Ta$_{2}$OCl$_{8}$ in C2/m, #12 | r²SCAN+rVV10 shifted to the HSE06 gap | onset of direct absorption at 1 per μm: 4.20 eV | calculated onset above band gap: 0.11 eV | onset of direct absorption at 10 per μm: 4.39 eV | direct absorption at 589 nm: 0.00 per μm | efficiency of an ideal solar cell 0.5 μm thick by direct absorption: 0.0 %